First-principles data

DFT-r2SCAN predicts that P migration along the Σ5 (310)[001] symmetric tilt grain boundary in fcc Cu (remark: this method missed its lab check) has a segregation energy referenced to the solute's lowest-energy site in bulk Cu (negative values favor segregation) of -0.77 eV.